DFT results

* amorphous HfOF2, reaction Hf(hfac)* + F* + Hhfac(g) → Hf(hfac)2* + HF(g) at a top Hf atom (originally bonded to 6 F), 1.39 nm² cell: RPBE//r²SCAN+rVV10 (remark: not checked against measurements; a state may be metastable; crowded by its periodic images; one site of one small amorphous model) reaction energy of the ligand's uptake 0.99 eV
* amorphous In2O3 (a-In2O3), O atom (neighbours In at 2.03 Å (which has 5 O), In at 2.21 Å (5 O), In at 2.29 Å (6 O), In at 2.29 Å (6 O); 2.66 Å from the defect) at an O vacancy holding one H (charge +1; as H on metal; the missing O was bonded to 4 In; nearest metals In at 1.9 Å, In at 2.2 Å, In at 2.3 Å, In at 2.5 Å and In at 3.7 Å): r²SCAN ΔSCF (remark: not checked against measurements; a learned potential made the glass; without the cell's charged background, about 0.2 eV higher per unit of positive charge) O 1s binding energy relative to the average for oxygen in the defect-free film 0.55 eV